compound	space group	functional	m*_DOS (electrons) [m_e]	effective DOS N_c (T = 300 K) [per cm³]	CB1–CB2 separation [eV]	m_h [m_e]	m*_DOS,h [m_e]	effective valence band density of states (300 K) [per cm³]
CsPb2O4	R3m	r²SCAN	1.7	5.5e+19	1.51	10	16	1.7e+21